CaFe12B6 (R-3m) | r2SCAN meta-GGA | Ca 3d partial density of states at the Fermi level per eV per Ca atom 0.27 | Fe 3d partial density of states at the Fermi level per eV per Fe atom 0.61 | B 2p partial density of states at the Fermi level per eV per B atom 0.21
BaSrPt2Ga4 (Amm2) | r2SCAN meta-GGA | Ba 5d partial density of states at the Fermi level per eV per Ba atom 0.50 | Sr 4d partial density of states at the Fermi level per eV per Sr atom 0.40 | Pt 5d partial density of states at the Fermi level per eV per Pt atom 0.24 | Ga 4s partial density of states at the Fermi level per eV per Ga atom 0.050 | Ga 4p partial density of states at the Fermi level per eV per Ga atom 0.47